[transition-state theory on ωB97M-V//r²SCAN+rVV10] amorphous HfO2 film surface with an areal OH density of 6.7/nm², tricarbonyl(trimethylenemethane)ruthenium adsorbed on a full inhibitor layer of bis(dimethylamino)dimethylsilane (bound by SiMe2(NMe2)2 + H* → SiC4H12N* + C2H7N; 1.7 per nm²), less one molecule per cell,, 1.19 nm² surface unit cell (remark: not checked against measurements; one patch of a glass that a learned potential made; with estimated vibrations): activation energy of non-dissociative desorption at 250 °C (Arrhenius) = 0.95 eV, log10[k_des,mol (s⁻¹)] at 150 °C = 5.8, log10[k_des,mol (s⁻¹)] at 250 °C = 7.9, log10[k_des,mol (s⁻¹)] at 350 °C = 9.4
[transition-state theory on optB88-vdW//r²SCAN+rVV10] amorphous SiO2 film surface with an areal OH density of 4.1/nm², MoCl5 adsorbed on a full inhibitor layer of 2,2,6,6-tetramethyl-3,5-heptanedione (enol) (bound by Hthd + OH* → C11H19O2* + H2O; 1.4 per nm²), less one molecule per cell,, 1.45 nm² surface unit cell (remark: not checked against measurements; one patch of a glass that a learned potential made; the slab has a lower form; with estimated vibrations): activation energy of non-dissociative desorption at 400 °C (Arrhenius) = 1.29 eV, log10[k_des,mol (s⁻¹)] at 250 °C = 5.1, log10[k_des,mol (s⁻¹)] at 400 °C = 7.9, log10[k_des,mol (s⁻¹)] at 550 °C = 9.7
[transition-state theory on rev-vdW-DF2//r²SCAN+rVV10] bare Mo(110), MoCl5 adsorbed on a full inhibitor layer of 1,3-dimethylimidazol-2-ylidene (bound by IMe → C5H7N2* + ½ H2; 2.6 per nm²), less one molecule per cell,, 1.54 nm² cell (remark: not checked against measurements; with estimated vibrations): activation energy of non-dissociative desorption at 400 °C (Arrhenius) = 5.13 eV, log10[k_des,mol (s⁻¹)] at 250 °C = -31.4, log10[k_des,mol (s⁻¹)] at 400 °C = -20.3, log10[k_des,mol (s⁻¹)] at 550 °C = -13.4
[transition-state theory on HSE06-D3(BJ)//r²SCAN+rVV10] amorphous Al2O3 film surface with an areal OH density of 7.2/nm², WCl5 adsorbed on a full inhibitor layer of acetic acid (bound by AcOH + OH* → C2H3O2* + H2O; 5.4 per nm²), less one molecule per cell,, 1.11 nm² surface unit cell (remark: not checked against measurements; one patch of a glass that a learned potential made; the reference layer relaxed to a lower form; the slab has a lower form; with estimated vibrations): activation energy of non-dissociative desorption at 400 °C (Arrhenius) = 1.57 eV, log10[k_des,mol (s⁻¹)] at 250 °C = 2.9, log10[k_des,mol (s⁻¹)] at 400 °C = 6.3, log10[k_des,mol (s⁻¹)] at 550 °C = 8.5
[transition-state theory on rev-vdW-DF2//r²SCAN+rVV10] a-MoO3 surface (4.1 OH nm⁻²) representing the native oxide of molybdenum, tris(acetylacetonato)ruthenium adsorbed, 1.46 nm² surface unit cell (remark: not checked against measurements; an electron probably moves on adsorption; one patch of a glass that a learned potential made; the adsorbed molecule is an ion): activation energy of non-dissociative desorption at 250 °C (Arrhenius) = 1.40 eV, log10[k_des,mol (s⁻¹)] at 150 °C = 3.2, log10[k_des,mol (s⁻¹)] at 250 °C = 6.4, log10[k_des,mol (s⁻¹)] at 350 °C = 8.5, log10[k_des,mol (s⁻¹)] at 450 °C = 10.0
[transition-state theory on optB88-vdW//r²SCAN+rVV10] Ru(0001) (clean surface), (cyclopentadienyl)tris(dimethylamido)hafnium adsorbed on a full inhibitor layer of benzaldehyde (bound by benzaldehyde → C7H5O* + ½ H2; 2.5 per nm²), 1.57 nm² surface unit cell (remark: not checked against measurements; with estimated vibrations): activation energy of non-dissociative desorption at 250 °C (Arrhenius) = 1.06 eV, log10[k_des,mol (s⁻¹)] at 150 °C = 6.4, log10[k_des,mol (s⁻¹)] at 250 °C = 8.9, log10[k_des,mol (s⁻¹)] at 350 °C = 10.5
[transition-state theory on optB88-vdW//r²SCAN+rVV10] Cu(111) (clean surface), bis(ethylcyclopentadienyl)ruthenium adsorbed on a full inhibitor layer of HCOOH (bound by HCOOH → CHO2* + ½ H2; 6.7 per nm²), less one molecule per cell,, 1.48 nm² surface unit cell (remark: not checked against measurements; with estimated vibrations): activation energy of non-dissociative desorption at 250 °C (Arrhenius) = 1.04 eV, log10[k_des,mol (s⁻¹)] at 150 °C = 5.9, log10[k_des,mol (s⁻¹)] at 250 °C = 8.2, log10[k_des,mol (s⁻¹)] at 350 °C = 9.8
[transition-state theory on HSE06-D3(BJ)//r²SCAN+rVV10] Si(100)-(2×1) with two H per dimer, one on each dimer atom, tetrakis(ethylmethylamido)hafnium adsorbed, 1.18 nm² surface unit cell (remark: not checked against measurements): activation energy of non-dissociative desorption at 250 °C (Arrhenius) = 0.86 eV, log10[k_des,mol (s⁻¹)] at 150 °C = 9.3, log10[k_des,mol (s⁻¹)] at 250 °C = 11.3, log10[k_des,mol (s⁻¹)] at 350 °C = 12.7
[transition-state theory on r²SCAN+rVV10] bare TiN(100), MoOCl4 adsorbed on a full inhibitor layer of aniline (bound by aniline → C6H6N* + ½ H2; 4.5 per nm²), 1.78 nm² cell (remark: not checked against measurements; its electronic state is in doubt; the adsorbed precursor is ionized, so this holds only at about one per cell; with estimated vibrations): activation energy of non-dissociative desorption at 400 °C (Arrhenius) = 1.29 eV, log10 of the frequency factor for molecular desorption in s⁻¹ at 400 °C = 16.6, log10[k_des,mol (s⁻¹)] at 250 °C = 4.1, log10[k_des,mol (s⁻¹)] at 400 °C = 6.9, log10[k_des,mol (s⁻¹)] at 550 °C = 8.6
[transition-state theory on ωB97M-V//r²SCAN+rVV10] β-Si3N4(0001) with 6.0 Si-H and 6.0 NH per nm², HfCl4 adsorbed, 1.50 nm² cell (remark: not checked against measurements): activation energy of non-dissociative desorption at 250 °C (Arrhenius) = 0.63 eV, log10[k_des,mol (s⁻¹)] at 150 °C = 8.8, log10[k_des,mol (s⁻¹)] at 250 °C = 10.2, log10[k_des,mol (s⁻¹)] at 350 °C = 11.2, log10[k_des,mol (s⁻¹)] at 450 °C = 11.9
[transition-state theory on r²SCAN+rVV10] bare W(110), tetrakis(dimethylamido)hafnium adsorbed on a full inhibitor layer of butanoic acid (bound by nPrCOOH → C4H7O* + O* + ½ H2; 4.0 per nm²), less one molecule per cell,, 1.48 nm² cell (remark: not checked against measurements; with estimated vibrations): activation energy of non-dissociative desorption at 250 °C (Arrhenius) = 1.13 eV, log10 of the frequency factor for molecular desorption in s⁻¹ at 250 °C = 19.1, log10[k_des,mol (s⁻¹)] at 150 °C = 5.7, log10[k_des,mol (s⁻¹)] at 250 °C = 8.2, log10[k_des,mol (s⁻¹)] at 350 °C = 10.0
[transition-state theory on rev-vdW-DF2//r²SCAN+rVV10] amorphous TiO2 film surface with an areal OH density of 4.1/nm², acetylacetone (enol) adsorbed, 1.46 nm² surface unit cell (remark: not checked against measurements; one patch of a glass that a learned potential made): activation energy of non-dissociative desorption at 250 °C (Arrhenius) = 0.87 eV, log10[k_des,mol (s⁻¹)] at 150 °C = 8.1, log10[k_des,mol (s⁻¹)] at 250 °C = 10.1, log10[k_des,mol (s⁻¹)] at 350 °C = 11.4, log10[k_des,mol (s⁻¹)] at 450 °C = 12.3
[transition-state theory on rev-vdW-DF2//r²SCAN+rVV10] hydroxylated m-ZrO2(-111) with 4.5 bridging OH/nm², HfCl4 adsorbed on a full inhibitor layer of acetylacetone (enol) (bound by Hacac + OH* → C5H7O2* + H2O; 3.0 per nm²), less one molecule per cell,, 1.33 nm² surface unit cell (remark: not checked against measurements; the reference layer relaxed to a lower form; with estimated vibrations): activation energy of non-dissociative desorption at 250 °C (Arrhenius) = 1.54 eV, log10[k_des,mol (s⁻¹)] at 150 °C = -1.1, log10[k_des,mol (s⁻¹)] at 250 °C = 2.5, log10[k_des,mol (s⁻¹)] at 350 °C = 4.8
[transition-state theory on optB88-vdW//r²SCAN+rVV10] bare C54 TiSi2(001) surface, tetrakis(dimethylamido)hafnium adsorbed on a full inhibitor layer of acetic acid (bound by AcOH → C2H3O2* + H*; 3.2 per nm²), less one molecule per cell,, 1.57 nm² surface unit cell (remark: not checked against measurements; the slab has a lower form; with estimated vibrations): activation energy of non-dissociative desorption at 250 °C (Arrhenius) = 1.72 eV, log10[k_des,mol (s⁻¹)] at 150 °C = 3.5, log10[k_des,mol (s⁻¹)] at 250 °C = 7.5, log10[k_des,mol (s⁻¹)] at 350 °C = 10.1
[transition-state theory on rev-vdW-DF2//r²SCAN+rVV10] amorphous Si2N2O slab bearing NH2 (1.7 nm⁻²), OH (3.4 nm⁻²) and NH (3.4 nm⁻²), (cyclopentadienyl)tris(dimethylamido)hafnium adsorbed, 1.18 nm² surface unit cell (remark: not checked against measurements; one patch of a glass that a learned potential made; the slab has a lower form): activation energy of non-dissociative desorption at 250 °C (Arrhenius) = 0.78 eV, log10[k_des,mol (s⁻¹)] at 150 °C = 10.2, log10[k_des,mol (s⁻¹)] at 250 °C = 12.0
[transition-state theory on r²SCAN+rVV10] AlN(0001), with NH2 on three in four of the top Al atoms and NH3 on the rest, carrying the product of N-H* + MoO2Cl2 → N-MoO2Cl* + HCl, H2 adsorbed, 1.00 nm² cell (remark: not checked against measurements; the polar slab has an unscreened field; the precursor's own reaction is doubtful; the reference surface relaxed to a lower form): activation energy of non-dissociative desorption at 250 °C (Arrhenius) = 0.00 eV, log10 of the frequency factor for molecular desorption in s⁻¹ at 250 °C = 12.6, log10[k_des,mol (s⁻¹)] at 150 °C = 12.6, log10[k_des,mol (s⁻¹)] at 250 °C = 12.6, log10[k_des,mol (s⁻¹)] at 350 °C = 12.6, log10[k_des,mol (s⁻¹)] at 450 °C = 12.5
[transition-state theory on HSE06-D3(BJ)//r²SCAN+rVV10] amorphous Ta2O5 film surface with an areal OH density of 4.7/nm², HfCl4 adsorbed on a full inhibitor layer of ethanol (bound by EtOH + OH* → C2H5O* + H2O; 4.7 per nm²), less one molecule per cell,, 1.27 nm² surface unit cell (remark: not checked against measurements; one patch of a glass that a learned potential made; the slab has a lower form; with estimated vibrations): activation energy of non-dissociative desorption at 250 °C (Arrhenius) = 1.41 eV, log10[k_des,mol (s⁻¹)] at 150 °C = 0.6, log10[k_des,mol (s⁻¹)] at 250 °C = 3.9, log10[k_des,mol (s⁻¹)] at 350 °C = 6.0
[transition-state theory on r²SCAN+rVV10] adsorbate-free Si0.5Ge0.5(100) with p(2×2) dimer buckling, GeCl4 adsorbed, 1.22 nm² surface unit cell (remark: not checked against measurements; one random arrangement of the alloy): activation energy of non-dissociative desorption at 250 °C (Arrhenius) = 0.36 eV, log10 of the frequency factor for molecular desorption in s⁻¹ at 250 °C = 15.7, log10[k_des,mol (s⁻¹)] at 150 °C = 11.4, log10[k_des,mol (s⁻¹)] at 250 °C = 12.2, log10[k_des,mol (s⁻¹)] at 350 °C = 12.8, log10[k_des,mol (s⁻¹)] at 450 °C = 13.1